DFT results

CsAgTeCl6(11-20) (P312), 3.5 Å thin film
functional: HISS
remark: doubtful: a missing or small moment may come from starting with too little spin, or none
conduction band minimum below the vacuum level: 6.11 eV

TiNbSi(10-10) (P-62m), 11.7 Å thin film
functional: mBEEF
WF: 4.06 eV

YZnGa3, film, in (100) orientation,, roughly 8 Å in thickness, outermost Ga sites occupied by Sn
functional: r2SCAN meta-GGA
WF: 3.98 eV

In2Al2PSb3 (Cm)
functional: HSEsol
conduction-band effective mass: 0.09 m0

Hf4NbN5(001) (I4/m), 4.5 Å thin film
functional: SevenNet-l3i5 (machine-learned potential)
γ_surf: 1.36 J/m^2

NbMoRuC (P-6m2)
functional: PET-MAD-S 1.6 (machine-learned potential)
bulk modulus: 260 GPa

Y8FeSb3Se4 (R-3m)
functional: DFT (PBEsol)
DOS near EF (about ±0.4 eV): 0.527 states/eV per atom

lithium orthoniobate (I-43m), substitutional manganese on the lithium site (MnLi), 1 out of 12
functional: HSE06 hybrid DFT
remark: doubtful: it includes the strain energy of another functional's geometry
substitutional energy: 2.37 eV

AuCuIn(100) (I4mm), 8.5 Å thin film
functional: HSE06 hybrid DFT
remark: doubtful: it includes the strain energy of another functional's geometry
γ_surf: 0.89 J/m^2

La2Ni3IrSn4 (P-4m2), neutral missing tin atom (VSn) (site 1 of 3), 30-atom supercell, referenced to the pure elements
functional: r2SCAN meta-GGA
defect formation enthalpy ΔHf: 2.39 eV

Pu2Pd2In (P4/mbm), (101) surface, 3.5 Å film
functional: DFT (PBEsol)
remark: not the ground state
magnetic moment per atom: 2.38 Bohr magnetons per atom

VRuCoGa (P4mm), (110) surface, 4.2 Å film
functional: DFT (PBEsol)
WF: 4.93 eV